Computed values

Task: estimate the LDA (VWN) result for the Ru-Rh compound RuRh3 (space group No. 221) (remark: doubtful: it includes the strain energy of another functional's geometry).
Answer: alloy formation energy referenced to the Fm-3m phases of ruthenium and rhodium 4.136 meV/atom